| crystal | case | method | remark | length of the longest Ti-N bond within the adsorbed species [Å] | adsorbate C–N bond length [Å] |
|---|---|---|---|---|---|
| Ti(N(CH3)2)4 adsorbed on Si-terminated C54-TiSi2(111) precovered with 3.9 N(CH3)2 per nm² | simulation cell of 1.82 nm² in the surface plane | rev-vdW-DF2 | the search may have missed a lower arrangement of the layer | 1.94 | 1.45 |